| crystal | system | theory | remark | Si-F distance at the transition state (a bond that the reaction forms) [Å] | N-H distance at the transition state (a bond that the reaction forms) [Å] | C-H distance at the transition state (a bond that the reaction forms) [Å] | fluorine–hydrogen separation in the transition state for the bond that breaks [Å] | nitrogen–hydrogen separation in the transition state for the bond that breaks [Å] | silicon–carbon separation in the transition state for the bond that breaks [Å] |
|---|---|---|---|---|---|---|---|---|---|
| α-cristobalite SiO2(101) with 4.9 single silanols per nm² | etch step (*CH2)SiF3 + HF(g) + NH3(g) → *CH3 + NH3(g) + SiF4(g) (HF breaking the last Si-C back bond, with NH3 as the proton's relay), 1.63 nm² cell | r2SCAN+rVV10 | the saddle covers only a later part of the step | 1.62 | 1.02 | 1.44 | 3.01 | 1.32 | 2.24 |